Rh(acac)2 on Rh(211), acac: acetylacetonate; rev-vdW-DF2; shortest Rh-Rh bond length at the adsorbate/surface interface: 2.57 angstrom; nearest-neighbour C_ads–Rh_surf distance: 2.16 angstrom; nearest-neighbour O_ads–Rh_surf distance: 2.00 angstrom; max. C-C bond length (adsorbate): 1.51 angstrom; longest carbon-oxygen bond length in the adsorbate: 1.32 angstrom; longest rhodium-oxygen bond length in the adsorbate: 2.19 angstrom